At the r2SCAN level, LaMg12 (I4/mmm) shows a principal plasma energy ratio ħω_p,mid/ħω_p,max of 0.63, a solar absorptance α_s (flat surface) of 23 %, a T_vis (daylight, 10 nm thick film) of 22 %, a localized surface plasmon resonance quality factor −ε_1/ε_2 at 633 nm of 1.29, an optical reflectivity at a wavelength of 633 nm of 80 % and a polarization-dependent reflectance difference (633 nm) of 3 points. At the r2SCAN+rVV10 level, LiSn4Te7 (P-3m1) shows a principal plasma energy ratio ħω_p,mid/ħω_p,max of 1, a solar absorptance α_s (flat surface) of 56 %, a T_vis (daylight, 10 nm thick film) of 38 %, a localized surface plasmon resonance quality factor −ε_1/ε_2 at 633 nm of 0.00, an optical reflectivity at a wavelength of 633 nm of 37 % and a polarization-dependent reflectance difference (633 nm) of 2 points.